Computed values

| Compound | Case | Method | Remark | Result |
|---|---|---|---|---|
| freestanding HfO2 membrane with (111) faces and 5 cation layers, derived from the monoclinic P21/c polymorph | with 3 HCl taken up on each face per 49 Å² cell | one-shot HSE06 on r2SCAN+rVV10 orbitals and geometries | not checked against measurements | γ_surf (mean of both faces, relative to the crystal and free HCl at 0 K) 0.2 J/m²; formation energy relative to monoclinic P21/c bulk and gas-phase HCl at 0 K 52.9 meV per cation; mean HCl uptake energy per molecule, relative to the adsorbate-free film (negative if downhill) -1.189 eV |
| a free-standing (100) film of 4 cation layers cut from polar orthorhombic (Pca21) ZrO2 | polar axis c, with 2 × (O replaced by 2 F) on each face per 26 Å² cell | r2SCAN+rVV10 | not checked against measurements | γ_surf (mean of both faces, relative to the crystal and free HF and H2O at 0 K) -1.1 J/m²; total energy referenced to the monoclinic (P21/c) bulk crystal and isolated HF and H2O at T = 0 K -406.7 meV per cation; ΔE_bulk of the parent phase relative to the m-phase (P21/c) 34.8 meV per cation; reaction energy relative to the bare film per O replaced by 2 F, consuming HF and releasing H2O (negative if favorable) -2.599 eV; absolute difference in E_vac between the top and bottom surfaces 0.00 eV; Δ(E_vac − E_VBM) relative to the bare film (bulk VBM, mean of the two faces) 1.51 eV |
| free-standing Hf0.5Zr0.5O2 slab (parent phase: tetragonal P42/nmc, orientation: (110), cation layers: 6) | indexed on a 3.6 × 3.6 × 5.2 Å cell, Hf and Zr in alternate planes, with 1 NH3 taken up on each face per 26 Å² cell | HSE06 on r2SCAN+rVV10 geometries | not checked against measurements; it may have no barrier to the lower form; only metastable | γ_surf (mean of both faces, relative to the crystal and free NH3 at 0 K) 1.2 J/m²; formation energy relative to monoclinic P21/c bulk and gas-phase NH3 at 0 K 445.5 meV per cation; mean NH3 uptake energy per molecule, relative to the adsorbate-free film (negative if downhill) -1.040 eV |